Calculations on zinc-blende Si0.5Ge0.5 (+1.5% biaxial strain in the (001) plane) with PBE0@PBE yield a theoretical band gap of 1.42 eV. When Si0.5Ge0.5 (alloy, amorphous) is measured, the optical gap is 1.43 eV (film, hydrogenated a-Si,Ge:H, about 50 at.% Ge, magnetron sputtered, Tauc plot).
Calculations on the yttrium gallium aluminum nitride YGa2AlN4 (#6) (-1.6% biaxial strain in the (001) plane) with PBEsol yield a theoretical band gap of 1.75 eV.